mTASK run on TiSe2O6 (R3, #146), Bi_Ti center, on 1 of 4 sublattice sites finished: total magnetization of the cell = 1 Bohr magnetons, maximum spin magnetic moment on a single atom = 0.131 Bohr magnetons
DFT-LDA run on GaAl3N4 (P-1, #2), neutral V_Al center (site 2 of 3), simulation box of 32 atoms (remark: doubtful: the moment doesn't fit the electron count, so bands are partly filled on this k-mesh) finished: total magnetization of the cell = 1.212 Bohr magnetons, maximum spin magnetic moment on a single atom = 0.192 Bohr magnetons
DFT-LDA run on orthorhombic SiS2 (Ibam), I substituting for S, 1 in 24 finished: total magnetization of the cell = 1 Bohr magnetons, maximum spin magnetic moment on a single atom = 0.119 Bohr magnetons
DFT (PBEsol) run on K2PdF3Cl (Amm2), neutral Pd vacancy, 28-atom cell finished: total magnetization of the cell = 0.000 Bohr magnetons, maximum spin magnetic moment on a single atom = 0.496 Bohr magnetons
SCAN+rVV10 run on O1-NiO2, Zn_Ni center, 11.1% Zn-doped finished: total magnetization of the cell = 2.001 Bohr magnetons, maximum spin magnetic moment on a single atom = 0.289 Bohr magnetons
mBEEF run on Ni3Se4O10Cl2 (C2/m, #12), Bi_Se center, on 1 of 8 sublattice sites (remark: not the ground state) finished: total magnetization of the cell = 11 Bohr magnetons, maximum spin magnetic moment on a single atom = 1.657 Bohr magnetons
GAM run on Co4Pd3Ni3 (P3m1, #156), Zn_Pd center (site 3 of 3), 11.1% Zn-doped (remark: doubtful: differences from other cells or methods may come from unequal k-meshes, smearings or other settings) finished: total magnetization of the cell = 30.14 Bohr magnetons
BLYP run on CaV2O5 (P21/m), Ir substituting for Ca, 1 in 4 finished: total magnetization of the cell = 1 Bohr magnetons, maximum spin magnetic moment on a single atom = 0.946 Bohr magnetons
DFT (PBEsol) run on CsSr2Nb3O10 (P4/mmm, #123), Ir_Nb center (6-fold site), on 1 of 6 sublattice sites finished: total magnetization of the cell = 2 Bohr magnetons, maximum spin magnetic moment on a single atom = 0.831 Bohr magnetons
vdW-DF2 run on ZrS3 (P21/m, #11), La_Zr center, on 1 of 8 sublattice sites finished: total magnetization of the cell = 0.999 Bohr magnetons, maximum spin magnetic moment on a single atom = 0.105 Bohr magnetons
SOGGA run on Pb3Zr2TiO9 (P3m1), neutral Zr vacancy (site 2 of 2), 30-atom cell (remark: doubtful: the moment doesn't fit the electron count, so bands are partly filled on this k-mesh) finished: total magnetization of the cell = 3.419 Bohr magnetons, maximum spin magnetic moment on a single atom = 0.818 Bohr magnetons
rVV10 run on CuSiO3 (Pmma), Cl substituting for O (2-fold site), 1 in 18 (remark: not the ground state) finished: total magnetization of the cell = 5 Bohr magnetons, maximum spin magnetic moment on a single atom = 0.591 Bohr magnetons
mBJ run on MgAl2GeO6 (C2/c), Au substituting for Mg, 1 in 4 finished: total magnetization of the cell = 1 Bohr magnetons, maximum spin magnetic moment on a single atom = 0.596 Bohr magnetons
r2SCAN+D3(BJ)-ATM run on YOCl (R-3m, #166), S_Cl center, on 1 of 8 sublattice sites finished: total magnetization of the cell = 1 Bohr magnetons
DFT (PBEsol) run on scheelite LaNbO4, Re_Nb center, on 1 of 8 sublattice sites finished: total magnetization of the cell = 2 Bohr magnetons, maximum spin magnetic moment on a single atom = 0.870 Bohr magnetons
DFT-LDA run on BiTaO4 (P-1, #2), Cd_Bi center (site 1 of 2), on 1 of 4 sublattice sites (remark: doubtful) finished: total magnetization of the cell = 0.452 Bohr magnetons, maximum spin magnetic moment on a single atom = 0.069 Bohr magnetons
HSE06 hybrid DFT run on NbGe2 (P3212), Mn substituting for Nb, 1 in 9 (remark: doubtful) finished: total magnetization of the cell = 3.828 Bohr magnetons
DFT (PBEsol) run on Ca3Gd4O9 (R3, #146), Lu_Ca center (site 2 of 3), on 1 of 6 sublattice sites finished: total magnetization of the cell = 55.09 Bohr magnetons, maximum spin magnetic moment on a single atom = 6.819 Bohr magnetons
r2SCAN+rVV10 run on Sc2Zn2O5 (R3m, #160), Pb_Sc center (5-fold site), on 1 of 8 sublattice sites (remark: doubtful: the run may have ended in a false, metastable or unconverged electronic or spin state) finished: total magnetization of the cell = 0.125 Bohr magnetons, maximum spin magnetic moment on a single atom = 0.026 Bohr magnetons
r2SCAN meta-GGA run on Na2AuCoO4 (Amm2, #38), Cl_O center (5-fold site), on 1 of 16 sublattice sites (remark: not the ground state) finished: total magnetization of the cell = 9 Bohr magnetons, maximum spin magnetic moment on a single atom = 2.490 Bohr magnetons
PBEsol+U run on Zr2N2O (Immm, #71), vanadium replacing Zr, (100) biaxial strain ε∥ = +3% (ordered-cell indexing), 25% V finished: total magnetization of the cell = 1 Bohr magnetons, maximum spin magnetic moment on a single atom = 1.012 Bohr magnetons
AM05+U run on NaBa2Ni3O6 (Fmmm, #69), neutral V_Ba center (8-fold site), simulation box of 24 atoms finished: total magnetization of the cell = 4 Bohr magnetons, maximum spin magnetic moment on a single atom = 0.568 Bohr magnetons
r2SCAN meta-GGA run on NbCo2 (Fd-3m), Cr substituting for Nb, 1 in 8 (remark: doubtful) finished: total magnetization of the cell = 29.26 Bohr magnetons
DFT (PBEsol) run on titanite-type CaGe2O5 (C2/c, #15), Re_Ca center, 16.7% Re-doped (remark: doubtful: the moment doesn't fit the electron count, so bands are partly filled on this k-mesh) finished: total magnetization of the cell = 3.222 Bohr magnetons, maximum spin magnetic moment on a single atom = 1.837 Bohr magnetons